First-principles data

Within HSE06, Sn2Sb2Te5 [No. 164] is found to have an E_f of -0.2 eV atom⁻¹.
Within r2SCAN with spin-orbit coupling, Cu2CdSiTe2Se2 [No. 5] is found to have a ΔE_valley (VBM, r2SCAN) of 0.000 meV.
Within Boltzmann equation in the hybrid HSE06, ordered CdSnSb1.5P0.5 [No. 5] (remark: k-mesh untested) is found to have a max/min LTC anisotropy at room temperature (DFT-HSE06 + BTE) of 1.09, a HSE06 lattice thermal conductivity along the least conductive direction at room temperature of 4.65 W m⁻¹ K⁻¹ and a HSE06-BTE ⟨κl⟩ at room temperature of 4.90 W m⁻¹ K⁻¹.
Within r2SCAN, Zr2NiSi [No. 38] (remark: the magnetic order is undecided) is found to have a highest magnetic moment on any atom of 0.20 Bohr magnetons, a net magnetization of 0.13 T, an absolute spin polarisation at the Fermi level of 7 % and an energy by which FM order is favored over the best competing order of 2 meV per magnetic atom.
NaInS2 [R-3m] was studied in HSE06+D3, where its magnetic moment per atom equals 0.0 μB/atom.
Within r2SCAN+DMFT at 600 K, spinel CoCr2O4 [Fd-3m] (double counting: following, kelvin: 600) is found to have a proportion of states on the magnetic ions at the poorer edge of the DMFT band gap, defined as 0 if the gap is absent or set by a broad band of 57 %.
Sn2Sb2Se5 [Pnma] was studied in r2SCAN, where its calculated min. direct gap equals 0.75 eV.
Mg3MoO6 [R3] was studied in r2SCAN+rVV10, where its magnetic moment per atom equals 0.0 μB/atom.
The (01-13) face of Sc3PtCu2 [No. 164] was studied in r2SCAN, where its specific surface energy equals 1.4 J m-2.
Mg4TiN4 [P-1] was studied in r2SCANh, where its calculated band gap equals 2.9 eV.
Ga2SnTe [I-42d] was studied in HSE06, where its HSE06 birefringence at 248 nm equals 0.110 and its HSE06 refractive index at 248 nm equals 2.14.
The (1 1 0) face of Ag2HgSiSe2S2 [No. 31] was studied in r2SCAN+rVV10, where its specific surface energy equals 0.3 J m-2.
Ni4Nb2O9 [No. 165] was studied in r2SCAN+U, where its E_f equals -2.1 eV atom⁻¹.
Within Boltzmann equation in r2SCAN, BiInS2 [No. 166] (temperature: 300) is found to have a r2SCAN average phonon linewidth-to-frequency ratio at room temperature of 15.5 %.
Ni2(TeO3)Cl2 [No. 11] was studied in r2SCAN+U, where its maximum zone-center phonon frequency without the nonanalytic correction equals 793 1/cm, its fraction of the total IR intensity in the strongest line equals 23 %, its band strength A of the most intense infrared absorption equals 815 km/mol per formula unit and its ΣI_IR/V (all modes) equals 27.12 km/mol per Å³.
Y3GaS6 [R3] was studied in strained cells' levels (r2SCAN, without spin-orbit coupling), where its electron DP constant equals 0.7 eV.